Q: What does PBEsol give for orthorhombic MgCd₄S₂Se₃ (No. 44) (+1.5% biaxial strain in the (001) plane)?
A: The energy relative to the unstrained cell is 1.576 meV/atom and the mean in-plane stress, positive in tension is 0.634 GPa.

Q: What does r²SCAN give for rhombohedral scandium indium nitride (Sc₄In₃N₇) (No. 160) (-4.5% uniaxial strain along [0001])?
A: The lattice constant a is 3.272 Å, the lattice constant c is 52.53 Å, the density is 6.365 g/cm³, the mean distance to the nearest neighbour is 2.254 Å, the shortest distance from Sc to its first shell of neighbours is 2.229 Å and the longest distance from Sc to its first shell of neighbours is 2.259 Å.

Q: What does PBEsol give for orthorhombic intermetallic Rh₂CdLi₃ (No. 65)?
A: The lowest optical phonon at the zone centre (negative if imaginary) is -109.5 cm⁻¹.

Task: estimate the PBEsol+DMFT result for orthorhombic intermetallic Ta₂Ru (No. 69).
Answer: largest lasting moment of a d shell in the paramagnet 0.166 μB, largest instantaneous moment of a d shell 1.518 μB and mass enhancement of the quasiparticles 1.126

Q: What does LDA give for orthorhombic Sr₂AgAuCu₂Si₄ (No. 21) (remark: doubtful: it includes the strain energy of another functional's geometry)?
A: The formation energy is -0.43 eV/atom.

Q: What does PBEsol give for tetragonal B₂CS (No. 122)?
A: The bulk modulus is 222 GPa.

Q: What does LDA give for monoclinic TlMgInI₂Br₄ (No. 5)?
A: The volume is 32.8 Å³/atom.

Task: estimate the PBEsol result for orthorhombic magnesium tin phosphide (MgSn₂P₂) (No. 36).
Answer: formation energy -0.19 eV/atom

Task: estimate the r²SCAN result for V2AuC (R-3m).
Answer: resistivity times mean free path, ρλ (in the basal plane) 9.207 10⁻¹⁶ Ω m² and resistivity times mean free path, ρλ (along c) 19.59 10⁻¹⁶ Ω m²

Q: What does WC give for tetragonal intermetallic WMoSn (No. 139)?
A: The density of states within about 0.2 eV of the Fermi level is 0.352 states/eV per atom.

Task: estimate the HSE06 result for rhombohedral Ti₂Pt₂GeSi (No. 160).
Answer: lowest optical phonon at the zone centre (negative if imaginary) 62.48 cm⁻¹

Q: What does r²SCAN give for monoclinic potassium rubidium palladium oxide (K₃RbPd₂O₄) (No. 8)?
A: The static dielectric constant is 9.0.